Au₂YSi₂ (No. 139), Sn on the Si site (Sn_Si), 1 in 10
functional: rMS-RPBEl
density of states within about 0.4 eV of the Fermi level: 0.237 states/eV per atom

MnCo2Al (Fm-3m), Sb substituting for Co, 1 in 16
functional: PBEsol+DMFT
largest lasting moment of a d shell in the paramagnet: 3.274 μB
largest instantaneous moment of a d shell: 3.486 μB

Co₈MoW₂Nb (No. 156), neutral Mo-on-W antisite (Mo_W) (next to 12 Co, 1 Nb and 3 W), 36-atom cell, from the pure elements
functional: PET-OMat-S (machine-learned potential)
defect formation energy: 0.02 eV

Pt₄Y₂Ge₃Si (No. 115), neutral interstitial Ar (Arᵢ), 30-atom cell
functional: r2SCAN+rVV10
density of states within about 0.4 eV of the Fermi level: 0.321 states/eV per atom

YB (No. 63), neutral B monovacancy (V_B), 36-atom cell
functional: LDA
density of states within about 0.4 eV of the Fermi level: 0.686 states/eV per atom

BaYb2NiO5 (Immm)
functional: PBEsol+SOC
remark: doubtful: the run may have ended in a false, metastable or unconverged electronic or spin state; 4f moments left out
density of states within about 0.4 eV of the Fermi level: 0.256 states/eV per atom
largest spin moment on one atom: 0.974 μB
largest orbital moment on one atom, in size: 0.076 μB

InAl2As3 (Cmc21), (100) surface, 12.3 Å film
functional: HSE12s
remark: doubtful: it includes the strain energy of another functional's geometry
surface energy: 0.71 J/m2

HgZn₃Ge₂Te₈ (No. 5)
functional: PBEsol
energy of formation: -0.19 eV/atom